{"compound": "InAl₃As₄", "space_group": "I4̄2m", "method": "r2SCAN+rVV10", "V/N [A^3/atom]": 23.9}